Simulation summary

Co4Pt4NiRh5 [Pm] / SevenNet-l3i5 (machine-learned potential) / Voigt–Reuss–Hill shear modulus: 76.25 GPa / Young's modulus (Voigt–Reuss–Hill average): 207.7 GPa / highest phonon frequency at q = 0 for the cell used in the calculation: 298.8 cm⁻¹ / excess enthalpy over a mechanical mixture of R3m Co2Pt2Ni3 and R3m Co2Pt2Rh3: -5.647 meV per atom / Poisson's ratio (Hill): 0.362 / longitudinal wave velocity of the polycrystalline aggregate: 5.034 km s⁻¹
ZnCuS2 [P-4m2] / DFT-LDA / Voigt–Reuss–Hill shear modulus: 23.32 GPa / Young's modulus (Voigt–Reuss–Hill average): 64.49 GPa / Poisson's ratio (Hill): 0.383 / longitudinal wave velocity of the polycrystalline aggregate: 5.216 km s⁻¹ / transverse sound velocity vt of the polycrystalline aggregate: 2.274 km s⁻¹ / Debye temperature ΘD from the average sound velocity: 293.0 K
Sc3InTi2Zn2N2 [Fmmm] / PET-OMat-S (machine-learned potential) / Voigt–Reuss–Hill shear modulus: 62.64 GPa / Young's modulus (Voigt–Reuss–Hill average): 156.6 GPa / highest phonon frequency at q = 0 for the cell used in the calculation: 526.9 cm⁻¹ / Poisson's ratio (Hill): 0.250 / longitudinal wave velocity of the polycrystalline aggregate: 6.067 km s⁻¹ / transverse sound velocity vt of the polycrystalline aggregate: 3.502 km s⁻¹
Y3Ag8 [C2/m] / MACE-MPA-0 (machine-learned potential) / Voigt–Reuss–Hill shear modulus: 20.38 GPa / Young's modulus (Voigt–Reuss–Hill average): 55.47 GPa / Poisson's ratio (Hill): 0.360 / longitudinal wave velocity of the polycrystalline aggregate: 3.387 km s⁻¹ / transverse sound velocity vt of the polycrystalline aggregate: 1.582 km s⁻¹ / Debye temperature ΘD from the average sound velocity: 192.4 K
BaMg6Ag2 [P4/mmm] / PET-OMat-S (machine-learned potential) / Voigt–Reuss–Hill shear modulus: 11.68 GPa / Young's modulus (Voigt–Reuss–Hill average): 31.34 GPa / C11: 41.56 GPa / C12: 26.54 GPa / C13: 31.16 GPa / C33: 36.81 GPa
Sr3Zn6Ga3PbGe2 [Fmm2] / PET-OMAD-S (machine-learned potential) / Voigt–Reuss–Hill shear modulus: 30.51 GPa / Young's modulus (Voigt–Reuss–Hill average): 77.20 GPa / highest phonon frequency at q = 0 for the cell used in the calculation: 222.6 cm⁻¹ / excess enthalpy over a mechanical mixture of I4mm SrZn2GaGe and I4mm SrZn2GaPb: 0.496 meV per atom / Poisson's ratio (Hill): 0.265 / longitudinal wave velocity of the polycrystalline aggregate: 3.816 km s⁻¹
ordered Hf1.5Ti0.5CrIr [I4mm] / MACE-MPA-0 (machine-learned potential) / Voigt–Reuss–Hill shear modulus: 61.06 GPa / Young's modulus (Voigt–Reuss–Hill average): 161.8 GPa / highest phonon frequency at q = 0 for the cell used in the calculation: 226.1 cm⁻¹ / excess enthalpy over a mechanical mixture of P4/mmm Hf2CrIr and P4/mmm Ti2CrIr: 30.45 meV per atom / Poisson's ratio (Hill): 0.325 / longitudinal wave velocity of the polycrystalline aggregate: 4.165 km s⁻¹
Rb2K2AuBr2Cl [P2/m] / PET-OMAD-S (machine-learned potential) / Voigt–Reuss–Hill shear modulus: 7.16 GPa / Young's modulus (Voigt–Reuss–Hill average): 18.19 GPa / highest phonon frequency at q = 0 for the cell used in the calculation: 123.5 cm⁻¹ / excess enthalpy over a mechanical mixture of P2/m Rb4AuBr2Cl and P2/m K4AuBr2Cl: 4.519 meV per atom / Poisson's ratio (Hill): 0.271 / longitudinal wave velocity of the polycrystalline aggregate: 2.508 km s⁻¹
Ta2Ti2Mo5 [Fmm2] / EAM (force field) / Voigt–Reuss–Hill shear modulus: 88.85 GPa / Young's modulus (Voigt–Reuss–Hill average): 232.9 GPa / highest phonon frequency at q = 0 for the cell used in the calculation: 269.6 cm⁻¹ / excess enthalpy over a mechanical mixture of Fmmm Ti4Mo5 and Fmmm Ta4Mo5: 33.19 meV per atom / Poisson's ratio (Hill): 0.310 / longitudinal wave velocity of the polycrystalline aggregate: 5.543 km s⁻¹
Y2AuCuSi2 [P-6m2] / PET-MAD-S 1.6 (machine-learned potential) / Voigt–Reuss–Hill shear modulus: 51.42 GPa / Young's modulus (Voigt–Reuss–Hill average): 130.5 GPa / C11: 192.9 GPa / C12: 71.92 GPa / C13: 65.08 GPa / C33: 103.0 GPa
Al2Ga3Sb3Se3 [Pmm2] / PET-OMat-S (machine-learned potential) / Voigt–Reuss–Hill shear modulus: 19.16 GPa / Young's modulus (Voigt–Reuss–Hill average): 47.75 GPa / highest phonon frequency at q = 0 for the cell used in the calculation: 336.0 cm⁻¹ / excess enthalpy over a mechanical mixture of Pmm2 Al5Sb3Se3 and Pmm2 Ga5Sb3Se3: 17.25 meV per atom / Poisson's ratio (Hill): 0.246 / longitudinal wave velocity of the polycrystalline aggregate: 3.581 km s⁻¹
AuCoS2 [P6_3/mmc] / DFT (PBEsol) / Voigt–Reuss–Hill shear modulus: 45.90 GPa / Young's modulus (Voigt–Reuss–Hill average): 122.8 GPa / C11: 174.0 GPa / C12: 68.28 GPa / C13: 88.36 GPa
Al4InGaSe6 [Cm] / PET-OMAD-S+D3(BJ) (machine-learned potential) / Voigt–Reuss–Hill shear modulus: 20.69 GPa / Young's modulus (Voigt–Reuss–Hill average): 52.34 GPa / highest phonon frequency at q = 0 for the cell used in the calculation: 436.8 cm⁻¹ / excess enthalpy over a mechanical mixture of Cm In5GaSe6 and Cm Al5GaSe6: -3.713 meV per atom / Poisson's ratio (Hill): 0.265
AlInO2 [I4mm] / SG4 / Voigt–Reuss–Hill shear modulus: 34.83 GPa / Young's modulus (Voigt–Reuss–Hill average): 94.52 GPa / excess enthalpy over a mechanical mixture of I4/mmm InO and I4/mmm AlO: -35.05 meV per atom / Poisson's ratio (Hill): 0.357
Mg3Y3Cu2Ga [P-62m] / PET-OMat-S (machine-learned potential) / Voigt–Reuss–Hill shear modulus: 21.03 GPa / Young's modulus (Voigt–Reuss–Hill average): 56.21 GPa / C11: 81.53 GPa / C12: 36.43 GPa / C13: 53.51 GPa / C33: 66.24 GPa
Co4Pd3Pt2Ni4 [Cm] / EAM (force field) / Voigt–Reuss–Hill shear modulus: 53.24 GPa / Young's modulus (Voigt–Reuss–Hill average): 145.9 GPa / highest phonon frequency at q = 0 for the cell used in the calculation: 257.3 cm⁻¹ / excess enthalpy over a mechanical mixture of I4/m Co4Pt5Ni4 and I4/m Co4Pd5Ni4: 19.05 meV per atom / Poisson's ratio (Hill): 0.370 / longitudinal wave velocity of the polycrystalline aggregate: 4.639 km s⁻¹
TiV2Cr [P4/mmm] / PET-OMat-S (machine-learned potential) (remark: doubtful: the cell is unstable against strain in DFT) / Voigt–Reuss–Hill shear modulus: 25.28 GPa / Young's modulus (Voigt–Reuss–Hill average): 71.96 GPa / C11: 262.6 GPa / C12: 115.7 GPa / C13: 110.3 GPa / C33: 216.2 GPa
Co2Pt2NiAl [P4mm] / EAM (force field) (remark: doubtful: it relaxed to a cell whose proportions differ from the given one's by over 8%) / Voigt–Reuss–Hill shear modulus: 52.89 GPa / Young's modulus (Voigt–Reuss–Hill average): 142.1 GPa / C11: 237.9 GPa / C12: 89.85 GPa / C13: 129.6 GPa / C33: 183.5 GPa
BaCuSn [C2/m] / SevenNet-0 (machine-learned potential) (remark: doubtful: it relaxed to a cell whose proportions differ from the given one's by over 8%) / Voigt–Reuss–Hill shear modulus: 13.73 GPa / Young's modulus (Voigt–Reuss–Hill average): 35.92 GPa / Poisson's ratio (Hill): 0.308 / longitudinal wave velocity of the polycrystalline aggregate: 2.827 km s⁻¹ / transverse sound velocity vt of the polycrystalline aggregate: 1.488 km s⁻¹ / Debye temperature ΘD from the average sound velocity: 162.1 K
V4In2CN [P-3m1] / MACE-MPA-0 (machine-learned potential) / Voigt–Reuss–Hill shear modulus: 62.96 GPa / Young's modulus (Voigt–Reuss–Hill average): 164.1 GPa / C11: 238.7 GPa / C12: 90.56 GPa / C13: 82.31 GPa / C33: 265.3 GPa
ordered Zr2AuZn0.25Hg0.75 [Immm] / PET-OMAD-S (machine-learned potential) / Voigt–Reuss–Hill shear modulus: 33.58 GPa / Young's modulus (Voigt–Reuss–Hill average): 92.05 GPa / highest phonon frequency at q = 0 for the cell used in the calculation: 198.4 cm⁻¹ / excess enthalpy over a mechanical mixture of I4/mmm Zr2AuZn and I4/mmm Zr2AuHg: 1.934 meV per atom / Poisson's ratio (Hill): 0.370 / longitudinal wave velocity of the polycrystalline aggregate: 3.730 km s⁻¹
KGaPH [P3m1] / MACE-MPA-0 (machine-learned potential) / Voigt–Reuss–Hill shear modulus: 20.27 GPa / Young's modulus (Voigt–Reuss–Hill average): 51.91 GPa / C11: 81.35 GPa / C12: 24.33 GPa / C13: 25.52 GPa / C33: 50.07 GPa
ordered CuIn0.5Ga2.5P2S2 [I-42m] / PET-OMAD-S (machine-learned potential) / Voigt–Reuss–Hill shear modulus: 36.95 GPa / Young's modulus (Voigt–Reuss–Hill average): 95.75 GPa / highest phonon frequency at q = 0 for the cell used in the calculation: 373.9 cm⁻¹ / excess enthalpy over a mechanical mixture of P-4m2 CuIn3P2S2 and P-4m2 CuGa3P2S2: 11.58 meV per atom / Poisson's ratio (Hill): 0.296 / longitudinal wave velocity of the polycrystalline aggregate: 5.369 km s⁻¹
Al2PAs [P-6m2] / PET-OMAD-S (machine-learned potential) / Voigt–Reuss–Hill shear modulus: 28.38 GPa / Young's modulus (Voigt–Reuss–Hill average): 77.04 GPa / C11: 132.6 GPa / C12: 67.94 GPa / C13: 66.23 GPa / C33: 143.8 GPa